DFT results

At the DFT-r2SCAN level, a two-dimensional structure of ordered InSe0.5S0.5 shows a mean in-plane stiffness (2D Young's modulus) of 56.01 N/m.
At the GFN1-xTB (tight binding) level, a two-dimensional structure of WSSe shows a mean in-plane stiffness (2D Young's modulus) of 110.5 N/m.
According to DFT-PBEsol, a two-dimensional structure of silicon has a mean in-plane stiffness (2D Young's modulus) of 70.36 N/m.
At the optB88-vdW level, a sheet of Sb2S3 shows a mean in-plane stiffness (2D Young's modulus) of 70.32 N/m.
According to PET-MAD-S 1.6 (machine-learned potential), a two-dimensional structure of BiSbS3 has a mean in-plane stiffness (2D Young's modulus) of 52.35 N/m.
According to PW91, a two-dimensional structure of ordered GaSe0.5S0.5 has a mean in-plane stiffness (2D Young's modulus) of 71.07 N/m.
At the DFT-PBE level, a sheet of ZnSnO2 shows a mean in-plane stiffness (2D Young's modulus) of 23.86 N/m.
According to DFT-PBE, a two-dimensional structure of bismuth selenide has a mean in-plane stiffness (2D Young's modulus) of 60.33 N/m.
At the PET-MAD-S 1.6 (machine-learned potential) level, a two-dimensional structure of Hf4N4Cl3Br shows a mean in-plane stiffness (2D Young's modulus) of 138.8 N/m.
According to DFT-PBEsol, a sheet of PbGeAs2 (remark: doubtful: the result may have an error that comes from the set-up or the analysis) has a mean in-plane stiffness (2D Young's modulus) of 53.44 N/m.
According to MACE-MPA-0 (machine-learned potential), a two-dimensional structure of GaCrS2Cl2 has a mean in-plane stiffness (2D Young's modulus) of 65.84 N/m.
At the SevenNet-l3i5 (machine-learned potential) level, a sheet of CoClBr shows a mean in-plane stiffness (2D Young's modulus) of 37.28 N/m.